Compound	Space group	Case	Method	Remark	Highest zone-center phonon frequency [cm-1]
orthorhombic Pd3Cu2Ge (palladium copper germanide)	Cmmm	-1% uniaxial strain along [010]	DFT-r2SCAN	without LO-TO splitting	218
Ga2B4As3Sb3	P3m1	+1% biaxial strain in the (0001) plane	DFT-PBEsol	without LO-TO splitting	641
tetragonal Zn2CaSiAs	I4mm	-	DFT-PBEsol	without LO-TO splitting	294
Sr2AgMg	P4/mmm	-	SG4	without LO-TO splitting	163